First-principles data

Task: estimate the r²SCAN result for a substitutional Mn impurity at the Hf site (6-fold site) in Hf₃Ge₂ (#127) (on 1 of 18 sublattice sites).
Answer: energy of substitution 1.73 eV

Task: estimate the r²SCAN result for a (101̄0)-oriented surface of In₃AuYb₃Ge₂ (#189) (12.6 Å slab).
Answer: electron work function 3.25 eV

Task: estimate the HLE16 result for a substitutional Ga impurity at the B site (site 5 of 5) in AlB₅N₆ (#156) (5% Ga doping).
Answer: calculated widest DOS gap near the Fermi level E_F 3.758 eV and calculated electronic gap between occupied and empty levels 3.758 eV

Task: estimate the sX-LDA result for Ag4AlGa3S8 (C2).
Answer: calculated band gap 2.26 eV

Task: estimate the HSEsol result for a neutral vacancy on the Si sublattice (site 2 of 7) in ordered Sn₀.₅Si₃.₅C (#8) (30 atoms per supercell).
Answer: density of electronic states g(E) within roughly 0.4 eV on either side of the Fermi level 0.048 states/eV per atom

Task: estimate the r2SCAN+rVV10 result for Se substituting for Mg in Mg2C (Fm-3m) (1 in 32).
Answer: calculated widest DOS gap near the Fermi level E_F 0.832 eV and calculated electronic gap between occupied and empty levels 0.832 eV

Task: estimate the HSE06 result for a neutral Zn-on-Hg antisite in ordered Hg₀.₅Zn₀.₅Te (#33) (32 atoms per supercell).
Answer: calculated widest DOS gap near the Fermi level E_F 1.090 eV and calculated electronic gap between occupied and empty levels 1.090 eV

Task: estimate the r2SCAN+D3(BJ)-ATM result for a neutral vacancy on the Te sublattice (site 3 of 3) in GaBa₂Te₄ (#11) (28 atoms per supercell) (remark: doubtful).
Answer: density of electronic states g(E) within roughly 0.4 eV on either side of the Fermi level 0.009 states/eV per atom